Computed values

Ti on Si's site with added H near the interface of nitrided SiO2 on the polar faces of 4H-SiC, 3.1 Å into 4H-SiC from interface 1, Si face (0001) of 4H-SiC against nitrided SiO2; HISS (remark: one site in one model; shallow levels aren't counted; its depth differs with its charge); stable charge state at the VBM of 4H-SiC: 1 e; equilibrium charge state at E_F = E_C in 4H-SiC: -2 e